Calculated properties

Crystal, Space group, Theory, Result
BaAgIn2Ga, #107, r²SCAN, elastic modulus c11 86.8 GPa; elastic modulus c12 18.5 GPa; elastic modulus c13 40.0 GPa; elastic modulus c33 82.7 GPa; elastic modulus c44 34.3 GPa; elastic modulus c66 26.5 GPa
Y4Ni3Au, #25, r²SCAN, elastic modulus c11 102 GPa; elastic modulus c12 75.0 GPa; elastic modulus c13 59.8 GPa; elastic modulus c22 114 GPa; elastic modulus c23 77.9 GPa; elastic modulus c33 112 GPa
Zr2GaTe, #63, r2SCAN+rVV10, elastic modulus c44 38.6 GPa; elastic modulus c55 116 GPa; elastic modulus c66 39.4 GPa
SrZn(SeO3)2, #14, r²SCAN, elastic modulus c11 46.2 GPa; elastic modulus c12 19.5 GPa; elastic modulus c13 15.0 GPa; elastic modulus c22 50.7 GPa; elastic modulus c23 31.7 GPa; elastic modulus c33 76.6 GPa
La2Pd3Si3, Pmmn, r²SCAN, elastic modulus c11 158 GPa; elastic modulus c12 75.4 GPa; elastic modulus c13 89.0 GPa; elastic modulus c22 174 GPa; elastic modulus c23 96.8 GPa; elastic modulus c33 181 GPa
Hf2V2Rh, #139, r²SCAN, elastic modulus c11 205 GPa; elastic modulus c12 98.5 GPa; elastic modulus c13 98.2 GPa; elastic modulus c33 255 GPa; elastic modulus c44 56.7 GPa; elastic modulus c66 66.4 GPa
BaPdF5, #2, r²SCAN, elastic modulus c44 23.3 GPa; elastic modulus c55 27.0 GPa; elastic modulus c66 18.2 GPa; elastic modulus c14 9.1 GPa; elastic modulus c15 -4.6 GPa; elastic modulus c16 -1.9 GPa
PtRh2Te6, #162, r2SCAN+rVV10, elastic modulus c11 128 GPa; elastic modulus c12 60.9 GPa; elastic modulus c13 34.5 GPa; elastic modulus c33 65.6 GPa; elastic modulus c44 24.8 GPa; elastic modulus c15 6.8 GPa
BaCo4InO7, #1, r2SCAN+U, elastic modulus c24 -2.2 GPa; elastic modulus c25 0.0 GPa; elastic modulus c26 0.0 GPa; elastic modulus c34 1.2 GPa; elastic modulus c35 0.9 GPa; elastic modulus c36 -2.3 GPa
Hf2Zr4Ti, #12, r²SCAN, elastic modulus c11 162 GPa; elastic modulus c12 48.6 GPa; elastic modulus c13 66.3 GPa; elastic modulus c22 145 GPa; elastic modulus c23 72.1 GPa; elastic modulus c33 141 GPa
KFeBr3, Pnma, r2SCAN+U+rVV10, elastic modulus c44 15.8 GPa; elastic modulus c55 12.6 GPa; elastic modulus c66 19.8 GPa
SrPdSn2, #63, r²SCAN, elastic modulus c11 83.7 GPa; elastic modulus c12 47.0 GPa; elastic modulus c13 28.6 GPa; elastic modulus c22 107 GPa; elastic modulus c23 61.4 GPa; elastic modulus c33 109 GPa
SrMg4In8, #139, r²SCAN, elastic modulus c11 61.3 GPa; elastic modulus c12 38.7 GPa; elastic modulus c13 30.3 GPa; elastic modulus c33 58.6 GPa; elastic modulus c44 13.5 GPa; elastic modulus c66 14.5 GPa
LaMnF7, P21/c, r2SCAN+U, elastic modulus c46 -19.4 GPa
PtS, P42/m, r²SCAN, elastic modulus c11 235 GPa; elastic modulus c12 120 GPa; elastic modulus c13 114 GPa; elastic modulus c33 266 GPa; elastic modulus c44 47.9 GPa; elastic modulus c66 63.9 GPa
BaHfS3, #12, r2SCAN+rVV10, elastic modulus c44 3.0 GPa; elastic modulus c55 18.8 GPa; elastic modulus c66 24.2 GPa; elastic modulus c15 4.8 GPa; elastic modulus c25 5.1 GPa; elastic modulus c35 8.4 GPa
C6H2K2N2O4, #62, r2SCAN+rVV10, elastic modulus c11 34.4 GPa; elastic modulus c12 13.5 GPa; elastic modulus c13 15.7 GPa; elastic modulus c22 121 GPa; elastic modulus c23 30.6 GPa; elastic modulus c33 62.1 GPa
C12H12Cu3N8, #2, r2SCAN+rVV10, elastic modulus c24 2.5 GPa; elastic modulus c25 5.9 GPa; elastic modulus c26 1.7 GPa; elastic modulus c34 9.1 GPa; elastic modulus c35 13.8 GPa; elastic modulus c36 16.7 GPa
Ba8In6O17, #12, r²SCAN, elastic modulus c11 131 GPa; elastic modulus c12 78.1 GPa; elastic modulus c13 52.0 GPa; elastic modulus c22 155 GPa; elastic modulus c23 73.4 GPa; elastic modulus c33 121 GPa
HfZrO4, #14, r²SCAN, elastic modulus c11 329 GPa; elastic modulus c12 179 GPa; elastic modulus c13 158 GPa; elastic modulus c22 273 GPa; elastic modulus c23 164 GPa; elastic modulus c33 408 GPa
Ta2IrTe6, #12, r2SCAN+rVV10, elastic modulus c11 47.2 GPa; elastic modulus c12 26.9 GPa; elastic modulus c13 44.3 GPa; elastic modulus c22 103 GPa; elastic modulus c23 39.5 GPa; elastic modulus c33 88.7 GPa
BiAlTeCl4, #82, r2SCAN+rVV10, elastic modulus c16 0.0 GPa
Mg3Zr2Ga3, #47, r²SCAN, elastic modulus c11 154 GPa; elastic modulus c12 62.8 GPa; elastic modulus c13 52.3 GPa; elastic modulus c22 151 GPa; elastic modulus c23 32.6 GPa; elastic modulus c33 153 GPa
ScCl3, #148, r2SCAN+rVV10, elastic modulus c11 46.3 GPa; elastic modulus c12 18.5 GPa; elastic modulus c13 4.0 GPa; elastic modulus c33 23.8 GPa; elastic modulus c44 5.5 GPa; elastic modulus c14 0.0 GPa